DFT results

Formula  Symmetry  Functional  Remark  Formation energy [eV per atom]
Cr1 S6 Ta2  #162  HSE06+D3(BJ)  doubtful: it includes the strain energy of another functional's geometry  -1.14
Ag1 Mg4 Pd5 Pt2  #12  PBEsol  -  -0.53
Mn2 Ni1 O16 Pt1 S4  #12  PBEsol  -  -1.10
Al1 Mo1 Ni2  #123  LDA  doubtful: it includes the strain energy of another functional's geometry  -0.35
Ge4C  C2/m  HSE06  doubtful: it includes the strain energy of another functional's geometry  0.40
Ag2 Au1 N1 Te4  #113  PET-MAD-S 1.6 (machine-learned potential)  doubtful: it relaxed to a cell whose proportions differ from the given one's by over 8%  0.32
Cu1 Ni1 Ru2  #123  PBEsol  -  0.26
Ag5 Cu1 Sc4  #65  MACE-MPA-0 (machine-learned potential)  -  -0.27
Fe3GaAl  R-3m  r2SCAN  doubtful: it includes the strain energy of another functional's geometry  -0.07
HfZr4Ti2N7  R3m  SOGGA11  doubtful: it includes the strain energy of another functional's geometry  -1.79
O6 Sc2 Ti1 V1  #146  PBEsol  not the ground state  -3.12
La1 Nb2 O8 Y1  #82  SevenNet-l3i5 (machine-learned potential)  -  -3.09